First-principles data

When a C atom (in C2H5Al; bonded to 2 H, C and Al) of reacted AlEt3 (split into C2H5Al (on O) and 2 × C2H5 (on Al)) on bare (0001) surface of α-Al2O3 (coverage 0.73 per nm²) is calculated with HSE06 ΔSCF on r2SCAN+rVV10 geometries (remark: its lab check passed, but had no case like this; other products may be lower), the C 1s binding energy (referenced to the vacuum level of the adsorbate-free surface, calibrated to one measured line) is 288.13 eV. When a Ga atom (bonded to 4 O; 2.35 Å from the defect) at interstitial H (charge -1; as a hydroxyl; nearest metals Ga at 2.4 Å, In at 2.6 Å, In at 2.7 Å, Zn at 3.3 Å and In at 3.6 Å) in amorphous In-Ga-Zn oxide (In:Ga:Zn = 3:1:2) is calculated with r2SCAN meta-GGA (remark: not checked against measurements; a learned potential made the glass; it may ionize in a larger cell; metals trap two of the electrons, and in HSE06 such forms are almost never as stable as charge +1; without the cell's charged background, about 0.2 eV higher per unit of positive charge; with the core hole its sign may differ), the Ga 1s XPS binding energy shift (initial-state approximation) referenced to the mean of all Ga sites in the defect-free film is 0.14 eV and the change in the atom's initial-state Ga 1s binding energy on introducing the defect is 0.21 eV. We ran harmonic transition-state theory on rev-vdW-DF2 on splitting of Al(CH3)F* into co-products AlF* and CH3* on the (111) face of rhodium (remark: this method missed its lab check on barriers) and found that its log10 kf(200 °C) in s⁻¹ is 12.2, its log10 kf(300 °C) in s⁻¹ is 12.2, its log10 kf(400 °C) in s⁻¹ is 12.2 and its log10 of the site-normalized backward rate constant in s⁻¹ at unit coverages, 300 °C is 10.4. We ran rev-vdW-DF2 on platinum substituting for a single silicon atom 3.1 Å beneath the nickel-terminated (100) surface of delta-Ni2Si (axes b < a < c) (remark: this method missed its lab check on pure metals; a whole plane shifted sideways, so it may depend on the slab's size) and found that its segregation energy relative to the equivalent site 3.5 Å below the surface (negative if this site is favored) is -0.02 eV. When HCl adsorbed on OH-terminated Si(111), with one OH on each top Si atom (coverage 0.87 per nm², intact) is calculated with r2SCAN+rVV10 (remark: partly dissociated, with a bond stretched by over 18%; an idealized termination), the shift in the local vacuum level above the surface upon adsorption is 0.64 eV. When the reaction O-H* + Hf(MeCp)2Me2 → O-Hf(MeCp)Me2* + MeCpH (Hf(MeCp)2Me2 = dimethylbis(methylcyclopentadienyl)hafnium) on amorphous HfO2 with 6.7 OH per 100 Å² of surface (1.19 nm² cell, gas at 10 Pa) is calculated with transition-state theory on optB88-vdW//r2SCAN+rVV10 (remark: r2SCAN+rVV10 missed its lab check on sticking probabilities; a lower path may exist; crowded by its periodic images; one patch of a glass that a learned potential made; with estimated vibrations), the log10 of the site-normalised net rate (s⁻¹) at 150 °C, parallel reactions not considered is -3.3, the log10 of the site-normalised net rate (s⁻¹) at 250 °C, parallel reactions not considered is -1.0, the log10 of the site-normalised net rate (s⁻¹) at 350 °C, parallel reactions not considered is -1.1 and the log10 of the site-normalised net rate (s⁻¹) at 450 °C, parallel reactions not considered is -1.3. When the reaction Ir(acac)3* → Ir(CH3C(O)CC(CH3)O)(acac)2* + H* on Ir(111) precovered with 1.9 acac per nm² (1.61 nm² cell, acac: acetylacetonate) is calculated with rev-vdW-DF2 (remark: this method missed its lab check on clean surfaces' barriers; the barrier may be too high, as the path starts above the reactants' lowest state; any barrier to entering the layer is left out), the ETS relative to the gas-phase reactant is -0.16 eV. We ran r2SCAN+rVV10 on a full inhibitor layer of HCOOH (bound by HCOOH → CHO2* + ½ H2) on clean (110) surface of molybdenum (1.54 nm² cell, 7.2 molecules per nm²) (remark: the full layer is bonded otherwise than a lone molecule) and found that its E_vac − EF is 3.23 eV. When a surface Zn atom (bonded to 3 O, and to N of the adsorbate; 1.5 Å below the adsorbate-free surface's top heavy atom) beside intact adsorbed SiH3(NMe2) on clean a-InGaZnO4 slab (coverage 0.86 per nm²) is calculated with r2SCAN+rVV10 (remark: one small patch, and a learned potential made the glass; at best metastable, as a reacted form is lower), the shortest Zn–O bond length is 1.96 Å, the distance from Zn to its farthest bonded O neighbor is 2.05 Å and the interatomic distance of the Zn-N bond (substrate to adsorbate) is 2.00 Å. When the reaction Al-N + H2O → Al-OH + H-N of one molecule with one Al-N bond in vitreous Al3O3N (at one 1.87 Å bond picked for a low transition state, with the attacked Al bonded to 3 O and 1 N, and the leaving N to 4 Al at angles of 87°, 116° and 129° to the bond) is calculated with r2SCAN+rVV10 (remark: not checked against measurements; a learned potential made the glass; other bonds change too; the search is unsure in glasses with a metal), the encounter complex energy relative to the infinitely separated molecule and glass is -0.20 eV. We ran r2SCAN with HSE06 band edges on a potassium interstitial (K_i) in 2H-AlN (in the growth that favours it most, with chemical potentials relative to the elements of 0 eV for K) (remark: a lower state may be missing; not checked against measurements) and found that its defect formation energy of the +1 charge state for EF at the valence band edge is 6.23 eV and its formation energy (EF = Eg/2) is 9.03 eV. We ran rev-vdW-DF2 on the band of the O-H stretch of OH bonded to Si (one mode per cell) at the reacting site before the step O-H* + SiMe3(OEt) → O-SiMe3* + EtOH on SiO2 (amorphous, surface OH: 4.1 nm⁻²) (1.5 nm² cell) (remark: one small patch, and a learned potential made the glass) and found that its average length of the stretching bonds is 0.971 Å. When a Cl atom (in Cl2Si; bonded to Si; one of 2 alike) of reacted SiCl4 (split into Cl2Si (on Co) and 2 × Cl (on Co)) on pristine cobalt (0001) substrate (coverage 1.19 per nm²) is calculated with r2SCAN ΔSCF on r2SCAN+rVV10 geometries (remark: its lab check passed, but had no case like this; other products may be lower), the binding energy of the Cl 2p3/2 photoemission line (zero at the Fermi level, calibrated using one measured line) is 198.97 eV. We ran r2SCAN-D4//ωB97X-D3(BJ) on the gas-phase dissociative electron attachment e⁻ + SeH(OtBu) → Se(OtBu)⁻ + H (remark: not checked against measurements) and found that its thermodynamic energy threshold E_thr at 0 K is 1.15 eV. When gaseous BH(NHMe) (name: hydrido(methylamido)boron) is calculated with ωB97M-V//ωB97X-D3(BJ) (remark: not checked against measurements), the AIE is 6.50 eV. We ran r2SCAN on r2SCAN+rVV10 geometries on a surface O atom (bonded to 2 La, and to Hf of the adsorbate; 1.1 Å above the adsorbate-free surface's top heavy atom) beside the adsorbed product of the step Hf(NMe2)4 → Hf(NMe2)3* + NMe2* on bare hexagonal La2O3(0001) (coverage 0.83 per nm²) (remark: the product may have lower forms) and found that its Q_Bader of O (ground state) is -1.30 e.